Calculated properties

We ran r2SCAN+rVV10 on InPO4 (space group P3121) (+1.5% shear strain between [1-100] and [11-20]) (remark: doubtful: the result may have an error that comes from the set-up or the analysis) and found that its directional harmonic mean hole mass ⟨1/mh*⟩⁻¹ is 6.012 m₀.
We ran HSEsol on a sheet of ScInSb2S6 (remark: doubtful) and found that its CBM depth below vacuum is 4.57 eV.
When zinc-blende GaBi (space group F-43m) (-3% biaxial strain in the (110) plane, other dimensions held) is calculated with PBEsol+SOC, the DOS within ~0.2 eV of EF is 0.122 states/eV per atom.
When Ni2Pd3CoSi3 (space group I-4m2, tetragonal) is calculated with DFT (PBEsol), the DOS within ~0.2 eV of EF is 0.663 states/eV per atom.
We ran DFT (PBEsol) on MoTi4N5 (space group C2/m, monoclinic) (ε_biax = -3% in the (001) plane) and found that its d_max from Ti to its first coordination shell is 2.193 Å and its out-of-plane strain normal to (001) is 2.261 %.
When AlRbO2 (space group Fd-3m, cubic) (ε_biax = +2.4% in the (001) plane) is calculated with DFT (PBEsol), the strain energy is 4.666 meV per atom and the mean in-plane stress σ∥ (positive = tensile) is 2.006 GPa.
When MoNbN2 (space group P-3m1, trigonal) (at the lattice parameters of WMoN2) is calculated with DFT (PBE), the average distance from each atom to its closest neighbor is 2.179 Å and the ⟨dNN⟩ (Nb site, 6-fold coordination) is 2.207 Å.
When CdHgS2 (space group P4/mmm) is calculated with r2SCAN meta-GGA, the V/N is 20.8 Å3/atom.
We ran DFT (PBE) on ordered Ni3Ge0.5Si0.5 (space group P4/mmm, tetragonal) (-1% [001] uniaxial strain) and found that its average lateral strain is 0.349 %.
When ordered CrP0.5As0.5 (space group P-6m2, hexagonal) is calculated with DFT (PBEsol), the DOS within ~0.2 eV of EF is 0.683 states/eV per atom, the avg. Fermi velocity vF is 3.083 10⁵ m/s, the near-EF spin polarization is 24.68 % and the largest local magnetic moment (spin contribution) is 2.056 μ_B.
When TaSi3C2Ge2 (space group P3m1, trigonal) is calculated with PET-MAD-S 1.6 (machine-learned potential), the elastic stiffness c44 is 43.19 GPa.
When YErCoGe2 (space group C2/m) is calculated with DFT (PBE), the V/N is 19.6 Å3/atom.